DFT results

[RPBE//r2SCAN+rVV10] O-covered TiN(111) (1 ML O in the sites the next N layer would occupy), 1/3 of the O carrying H, reaction O-H* + SiMe3(NMe2) → O-SiMe3* + HNMe2 (SiMe3(NMe2) = (dimethylamino)trimethylsilane), 0.93 nm² cell (remark: not checked against measurements): reaction energy (from the separated reactants to the adsorbed products) = 0.03 eV, reaction energy (from the separated reactants to the separated products) = 0.00 eV, desorption energy of the gaseous product = -0.03 eV
[rev-vdW-DF2] Al(N(CH3)2)F* → Al(N(CH3)2)* + F* on Al-terminated RuAl(100) (remark: this method puts whole depositions too far uphill): reaction energy (each species adsorbed separately) = 0.37 eV
[optB88-vdW//rev-vdW-DF2] direct dissociation of CN* to adsorbed C and adsorbed N over Ir(111) (remark: not checked against measurements): reaction energy (each species adsorbed separately) = -0.37 eV
[RPBE//rev-vdW-DF2] surface reaction HCOOH(ads) + F(ads) → HCOO(ads) + HF(ads) on Mo(321) (remark: not checked against measurements): reaction energy (each species adsorbed separately) = 0.61 eV
[RPBE//rev-vdW-DF2] the reaction SiCl2F2* → SiClF2* + Cl* on Si-terminated Mo3Si(110) (remark: not checked against measurements): reaction energy (each species adsorbed separately) = -0.63 eV
[r2SCAN+rVV10] β-Si3N4(0001) with 6.0 OH and 6.0 NH per nm², reaction O-H* + Ru(acac)3 → O-Ru(acac)2* + Hacac (Ru(acac)3 = tris(acetylacetonato)ruthenium), 1.50 nm² cell (remark: not checked against measurements; the slab has a lower form): reaction energy (from the separated reactants to the adsorbed products) = -0.86 eV, reaction energy (from the separated reactants to the separated products) = 0.54 eV, desorption energy of the gaseous product = 1.40 eV
[optB88-vdW//r2SCAN+rVV10] bare Ru(0001), reaction [C6H17N2Si]* + RuCpEt(CO)2 → [C6H17N2Si]Ru(C5H5)Et(CO)* + CO (RuCpEt(CO)2 = dicarbonyl(cyclopentadienyl)(ethyl)ruthenium) at a full inhibitor layer of bis(dimethylamino)dimethylsilane (bound by SiMe2(NMe2)2 → SiC6H17N2* + ½ H2; 1.9 per nm²), 1.57 nm² cell (remark: not checked against measurements): reaction energy (from the separated reactants to the adsorbed products) = 1.12 eV, reaction energy (from the separated reactants to the separated products) = 1.25 eV
[RPBE//rev-vdW-DF2] Al(CH3)* + H* → Al* + CH4* on Al/Co-terminated CoAl(110) (remark: this method puts whole depositions too far uphill): reaction energy (each species adsorbed separately) = 0.94 eV
[ωB97M-V//r2SCAN+rVV10] amorphous HfO2 with 6.7 OH per nm², reaction [C6H5N]H* + HfCp(NMe2)3 → [C6H5N]Hf(C5H5)(NMe2)2* + HNMe2 (HfCp(NMe2)3 = (cyclopentadienyl)tris(dimethylamido)hafnium) at a full inhibitor layer of aniline (bound by aniline + OH* → C6H6N* + H2O; 4.2 per nm²), less one molecule per cell,, 1.19 nm² cell (remark: not checked against measurements; one patch of a glass that a learned potential made): reaction energy (from the separated reactants to the adsorbed products) = 0.28 eV
[RPBE//rev-vdW-DF2] dissociation of adsorbed CH3OH into CH2OH* and H* on Si-terminated CoSi2(111) (remark: not checked against measurements): reaction energy (each species adsorbed separately) = 0.22 eV
[optB88-vdW//r2SCAN+rVV10] bare W(110) surface, reaction [C3H7O]* + HfCl4 → Cl* + [C3H7O]HfCl3 at a full inhibitor layer of isopropanol (bound by iPrOH → C3H7O* + ½ H2; 4.0 per nm²), 1.48 nm² cell (remark: not checked against measurements): reaction energy (from the separated reactants to the adsorbed products) = -1.05 eV
[optB88-vdW//r2SCAN+rVV10] hydroxylated m-ZrO2(-111) surface (4.5 bridging OH/nm²), reaction C2H3O2* + H2 → AcOH + H* at a full inhibitor layer of acetic acid (bound by AcOH + OH* → C2H3O2* + H2O; 4.5 per nm²), 1.33 nm² cell (remark: r2SCAN+rVV10 missed its lab check on layers' densities and losses): reaction energy (from the separated reactants to the adsorbed products) = 0.96 eV, reaction energy (from the separated reactants to the separated products) = 2.34 eV, desorption energy of the gaseous product = 1.37 eV
[rev-vdW-DF2] reaction TaH2(Cp)* → TaH(Cp)* + H* on N-terminated ε-TaN(10-11) (remark: this method puts whole depositions too far uphill): reaction energy (each species adsorbed separately) = -0.02 eV
[ωB97M-V//r2SCAN+rVV10] amorphous SiO2 with 4.1 OH per nm², reaction [C2H3O2]* + Ru(cymene)(chd) → [C2H3O2]Ru(cymene)* + chd (Ru(cymene)(chd) = (1,3-cyclohexadiene)(p-cymene)ruthenium) at a full inhibitor layer of acetic acid (bound by AcOH + OH* → C2H3O2* + H2O; 3.4 per nm²), less one molecule per cell,, 1.45 nm² cell (remark: not checked against measurements; one patch of a glass that a learned potential made; the slab has a lower form): reaction energy (from the separated reactants to the separated products) = 1.66 eV
[RPBE//rev-vdW-DF2] the reaction PF3* → PF2* + F* on Ru/Si-terminated CsCl-type RuSi(110) (remark: not checked against measurements): reaction energy (each species adsorbed separately) = 0.04 eV
[rev-vdW-DF2] Ti(C6H6)2* → Ti(C6H6)* + C6H6* on Al-terminated Al3Ti(110) (remark: this method puts whole depositions too far uphill): reaction energy (each species adsorbed separately) = -1.18 eV
[RPBE//rev-vdW-DF2] elementary step Rh(CH2CHCH2)3* + * → Rh(CH2CHCH2)2* + CH2CHCH2* on Rh(211) (remark: this method puts whole depositions too far uphill): reaction energy (each species adsorbed separately) = -1.50 eV
[rev-vdW-DF2] Langmuir–Hinshelwood step W(CH3)* + H* → W* + CH4* on Si-terminated tetragonal WSi2(112) (remark: this method puts whole depositions too far uphill): reaction energy (each species adsorbed separately) = 0.89 eV
[optB88-vdW//r2SCAN+rVV10] amorphous WO3 surface bearing 4.1 OH groups per square nanometer, a model of the native oxide on W metal, reaction Ru(tmm)(CO)3 → Ru(tmm)(CO)2* + CO (Ru(tmm)(CO)3 = tricarbonyl(trimethylenemethane)ruthenium) at a full inhibitor layer of butylphosphonic acid (bound by BuPO3H2 + OH* → PC4H10O3* + H2O; 1.4 per nm²), 1.46 nm² cell (remark: not checked against measurements; one patch of a glass that a learned potential made): reaction energy (from the separated reactants to the adsorbed products) = 0.34 eV, reaction energy (from the separated reactants to the separated products) = 0.63 eV
[r2SCAN+rVV10//rev-vdW-DF2] surface reaction H2O(ads) + I(ads) → HI(ads) + OH(ads) on Cu(111) (remark: not checked against measurements): reaction energy (each species adsorbed separately) = 1.65 eV
[HSE06-D3(BJ)//r2SCAN+rVV10] bare (110) surface of rutile TiO2, ligand transfer O* + CCl4 → O-CCl3* + Cl*, which hands Cl to a top Ti atom (originally bonded to 5 O), 1.15 nm² cell (remark: not checked against measurements; other bonds change too; sensitive to the slab's thickness): reaction energy (from the separated reactants to the product) = -2.77 eV
[RPBE//rev-vdW-DF2] the reaction SiH2Cl* → SiH2* + Cl* on Si-terminated hexagonal MoSi2(10-11) (remark: not checked against measurements; a pose with a barely broken bond is lower): reaction energy (each species adsorbed separately) = -0.40 eV
[optB88-vdW//rev-vdW-DF2] reaction iPr-dad* → CH3CH(CH3)NCHCNCH(CH3)CH3* + H* on Co/Si-terminated CoSi(100), iPr-dad: 1,4-diisopropyl-1,4-diazabutadiene (remark: not checked against measurements): reaction energy (each species adsorbed separately) = -0.20 eV
[optB88-vdW//rev-vdW-DF2] the reaction SiCl2OC(CH3)(CHC(CH3)(O))* → SiClOC(CH3)(CHC(CH3)(O))* + Cl* on Si-terminated IrSi(011) (axes b < a < c) (remark: not checked against measurements): reaction energy (each species adsorbed separately) = -0.94 eV